DFT results

Crystal	Space group	System	Theory	Remark	Electron affinity [eV]
VAlO4	#63	(110)-oriented surface, 13.6 Å thin film	r2SCAN meta-GGA	-	6.52
LiPoO2Br	#11	(010)-oriented surface, 8.2 Å thin film	DFT (PBEsol)	-	3.61
Sn5Ge3O8	Pmm2	sheet, 2 layers	TM	doubtful	3.97
Cd4HgS3Se2	R3m	(010) surface, 8.4 Å film	HSE12s	-	4.19
ordered Sc2S2.5Se0.5	#12	(010)-oriented surface, 5.5 Å thin film	DFT (PBEsol)	-	4.55
SrAg2Te2	C2/c	(010) surface, 8.8 Å film	r²SCAN+D3(BJ)-ATM	-	2.30
LaNbO4	Cmc21	(110) surface, 7.6 Å film	DFT (PBEsol)	-	2.24
ordered Cd0.25Zn0.75S0.5Te0.5	#156	(11-20)-oriented surface, 8.3 Å thin film	HSE06 hybrid DFT	-	3.45